| Formula | Space group | Method | G [GPa] | Young's modulus (Y) [GPa] |
|---|---|---|---|---|
| Rh3Tl2S2 | R-3m | r2SCAN+rVV10 | 48 | 125 |